Simulation summary

dimerized Si(100)-(2×1) slab with one Si–OH and one Si–H bond per dimer (all Si–OH on the same side of the row), band of the O-H stretch of OH bonded to Si (3 modes per cell) at the reacting site before the step O-H* + HfCl4 → O-HfCl3* + HCl, lateral cell size 1.2 nm² / DFT (PBEsol) (remark: not checked against measurements) / infrared intensity (per cell, field normal to the surface) 53 km/mol
amorphous SiO2 with 4.1 OH per nm², band of the Si-O stretch of OH bonded to Si (mixed with the motion of the slab's own bonds; bend of OH bonded to Si; the higher in wavenumber of 2 such; one mode per cell) at the reacting site after the step O-H* + O-SiH3* → (O)2SiH2* + H2 (earlier: SiH3(NiPr2) binds at O-H and loses NiPr2 as HNiPr2), 1.5 nm² cell / DFT (PBEsol) (remark: not checked against measurements; one small patch, and a learned potential made the glass; the product may have lower forms; rough, from few k-points) / infrared intensity (per cell, summed over both in-plane directions) 100 km/mol